DFT results

- reaction W((CH3)3CN)2(N(CH3)2)2(g) + 12 O3(g) → W(s) + 12 CO(g) + 15 H2(g) + 2 N2(g) + 12 O2(g): ωB97M-V with measured sublimation enthalpies (remark: this method missed its lab check) ΔH_rxn(298 K) -33.79 eV